Calculated properties

compound & symmetry & case & theory & result & lab value \\
\hline
MnAu$_2$(CN)$_8$·8H$_2$O & P$\bar{1}$, #2 & - & r²SCAN+rVV10 shifted to the HSE06 gap & refractive index at 589 nm in a direction 12° from the a axis 1.49; index of refraction at 10° to the b-axis for a wavelength of 589 nm 1.66; n(589 nm) at 26° from c 1.72 & - \\
InLa$_9$Ge$_3$S$_{21}$ & R3, #146 & - & r²SCAN + SOC & r2SCAN E$_g$ w/ SOC 2.31 eV & - \\
AlMn$_4$Ti & F$\bar{4}$3m, #216 & - & DFT (r2SCAN) & K$_0$ 97 GPa & - \\
IrCuCa$_2$N$_2$ & Pmmm, #47 & - & DFT (r2SCAN) & number of electrons in occupied 3d states per Cu atom 9.5; centre of gravity of the occupied Cu 3d states with respect to the Fermi energy -2.99 eV; number of electrons in occupied 5d states per Ir atom 7.7; centre of gravity of the occupied Ir 5d states with respect to the Fermi energy -2.62 eV; number of electrons in occupied 2p states per N atom 4.5; centre of gravity of the occupied N 2p states with respect to the Fermi energy -4.01 eV & - \\
Na2Ge(OH)6 & R-3 & - & r²SCAN+rVV10 & ΔE$_{hull}$ 0.0 meV/atom; cohesive energy (E$_{coh}$) 3.95 eV atom⁻¹; ρ$_{calc}$ 2.95 g/cm^3 & - \\
Rh$_2$Ti & Pnma, #62 & - & DFT (r2SCAN) & small-sphere absorption in water over the 400–700 nm range 7.6 μm²/μm³; small-sphere absorption in water over the 700–1350 nm range 3.4 μm²/μm³ & - \\
Sc4O3N & Pm-3m & - & DFT (r2SCAN) & average QTAIM charge of Sc 1.69 e; average QTAIM charge of O -1.57 e; average QTAIM charge of N -2.04 e & - \\
Sr3Pd4As4 & Immm & - & DFT (r2SCAN) & average QTAIM atomic volume of Sr 18.6 Å^3; average QTAIM atomic volume of Pd 22.1 Å^3; average QTAIM atomic volume of As 23.9 Å^3 & - \\
ordered SrAg$_2$In$_{1.5}$Ga$_{0.5}$ & P$\bar{4}$m2, #115 & - & DFT (r2SCAN) & average QTAIM atomic volume of Sr 20.9 Å^3; average QTAIM atomic volume of Ag 25.8 Å^3; average QTAIM atomic volume of In 26.1 Å^3; average QTAIM atomic volume of Ga 22.5 Å^3 & - \\
Fe$_4$SrGe$_6$ & I$\bar{4}$2m, #121 & - & DFT (r2SCAN) & Sr 4d projected DOS at the Fermi level (states/eV per Sr atom) 0.17; Fe 3d projected DOS at the Fermi level (states/eV per Fe atom) 0.91; Ge 4s projected DOS at the Fermi level (states/eV per Ge atom) 0.026; Ge 4p projected DOS at the Fermi level (states/eV per Ge atom) 0.19 & - \\
Li2Ag4InGa & P4/mmm & - & DFT (r2SCAN) & ε$_2$^inter(0.5 eV) 37; ε$_2$^inter(0.75 eV) 30; ε$_2$^inter(1 eV) 20; ε$_2$^inter(1.25 eV) 7.7; ε$_2$^inter(1.5 eV) 4.0; ε$_2$^inter(2 eV) 1.7 & - \\
NiInGaO4 & Imma & - & r²SCAN+U & T$_{CW}$ -18 K & - \\
CrTlBr$_2$F & P4/mmm, #123 & - & r²SCAN+U+rVV10 & bandgap calculated with spin–orbit coupling (SOC) 0.00 eV & - \\
BaAsF$_5$ & Pbcm, #57 & - & DFT (r2SCAN) & effective mass of holes in the c direction 2.0 mₑ; hole mass along the b-axis 5.0 mₑ; hole mass along the a-axis 6.5 mₑ & - \\
ZrCuGe & Pnma & - & DFT (r2SCAN) & EFG tensor eigenvalue V$_{zz}$ for Zr -4.32 ×10²¹ V/m²; EFG asymmetry parameter η at the Zr site 0.40; magnitude of e²qQ/h at the Zr site 18.4 MHz; position of the highest-frequency peak in the zirconium NQR spectrum 5.35 MHz; EFG tensor eigenvalue V$_{zz}$ for Cu 1.42 ×10²¹ V/m²; EFG asymmetry parameter η at the Cu site 0.59 & - \\
Ag2ZnI4 & Pmn21 & - & r²SCAN+rVV10 & valence-band separation E$_{v1}$ − E$_{v2}$ 0.00 eV & - \\
Pd$_2$RuCoLa$_8$ & P2/m, #10 & - & DFT (r2SCAN) & number of electrons in occupied 5d states per La atom 2.1; centre of gravity of the occupied La 5d states with respect to the Fermi energy -1.62 eV; number of electrons in occupied 4f states per La atom 0.2; centre of gravity of the occupied La 4f states with respect to the Fermi energy -1.79 eV; number of electrons in occupied 3d states per Co atom 7.9; centre of gravity of the occupied Co 3d states with respect to the Fermi energy -1.83 eV & - \\
PtAg$_2$TlBr$_8$ & P$\bar{1}$, #2 & - & r²SCAN+rVV10 & average QTAIM atomic volume of Tl 27.3 Å^3; average QTAIM atomic volume of Ag 21.2 Å^3; average QTAIM atomic volume of Pt 16.3 Å^3; average QTAIM atomic volume of Br 31.7 Å^3 & - \\
CuSeO4 & P-1 & - & r²SCAN+U & ΔE$_{hull}$ 28 meV/atom; ρ$_{calc}$ 4.16 g/cm^3 & - \\
chromium mononitride & P6$_3$/mmc, #194 & - & DFT (r2SCAN) & maximum local spin magnetic moment μ$_{spin}$ within a sphere 2.19 μB; min E(other magnetic orders) − min E(altermagnetic orders) -207 meV per magnetic atom & CrN (phase not stated): ordered moment = 2.36 μB (for Cr, 4.2 K, low-temperature distorted phase, neutron diffraction) \\
Co2ZnGe & P4/mmm & - & DFT (r2SCAN) & total magnetic moment per atom 0.00 Bohr magnetons per atom & - \\
AmLaCl$_6$ & P$\bar{6}$, #174 & - & r²SCAN+rVV10 & cell volume per atom 25.5 Å^3/atom & - \\
InSbS & Cm, #8 & - & r²SCAN+rVV10 & stiffness matrix element C$_{44}$ 24.7 GPa; stiffness matrix element C$_{55}$ 18.9 GPa; stiffness matrix element C$_{66}$ 22.6 GPa; stiffness matrix element C$_{15}$ 7.5 GPa; stiffness matrix element C$_{25}$ 8.6 GPa; stiffness matrix element C$_{35}$ -0.9 GPa & - \\
V$_3$C$_2$As & P6$_3$/mmc, #194 & - & DFT (r2SCAN) & R(450 nm) 45 %; R(550 nm) 48 %; R(633 nm) 62 %; R(650 nm) 64 % & - \\
BaCo3(CO3)4 & R3 & - & r²SCAN+U shifted to the HSE06 gap & E$_{onset}$ (direct absorption, α = 1/μm) 4.74 eV; theoretical absorption edge offset above E$_g$ 0.12 eV; E$_{onset}$ (direct absorption, α = 10/μm) 6.15 eV; absorption coefficient at 589 nm from direct transitions 0.00 per μm; ideal solar cell efficiency η (thickness L = 0.5 μm, direct absorption) 0.0 % & - \\
PuCa$_2$Br$_6$ & R$\bar{3}$, #148 & - & r²SCAN+rVV10 & splitting between the top valence band and the next same-spin band 0.00 eV & - \\
C$_{18}$H$_{10}$F$_6$ & P$\bar{1}$, #2 & - & r²SCAN+rVV10 shifted to the HSE06 gap & RI (long-wavelength limit) 2.18; electronic contribution to the dielectric constant 4.75; Δn (long-wavelength limit) 1.421; Δn(589 nm) 3.236; E$_{onset}$ (direct absorption, α = 1/μm) 1.96 eV; theoretical absorption edge offset above E$_g$ 0.00 eV & - \\
PaLiRbBr$_6$ & P$\bar{3}$1c, #163 & - & r²SCAN+rVV10 & average QTAIM charge of Rb 0.87 e; average QTAIM charge of Li 0.91 e; average QTAIM charge of Pa 2.34 e; average QTAIM charge of Br -0.69 e & - \\
Ga$_7$PdSr$_2$ & P$\bar{4}$m2, #115 & - & DFT (r2SCAN) & cell volume per atom 20.5 Å^3/atom & - \\
RbScPuBr6 & P-31c & - & r²SCAN+U & site-projected magnetic moment of Sc 0.26 μB; site-projected magnetic moment of Pu 5.32 μB & - \\
ScMgSn2 & I4/mmm & 119Sn Mössbauer spectrum & DFT (r2SCAN) & isomeric shift of Sn referred to CaSnO$_3$ or SnO$_2$ 2.09 mm/s; Sn quadrupole splitting 1.36 mm/s; EFG tensor eigenvalue V$_{zz}$ for Sn -16.4 ×10²¹ V/m²; EFG asymmetry parameter η at the Sn site 0.00 & - \\
TaScN$_2$ & R3m, #160 & - & DFT (r2SCAN) & R(450 nm) 46 %; R(550 nm) 58 %; R(633 nm) 54 %; R(650 nm) 53 % & - \\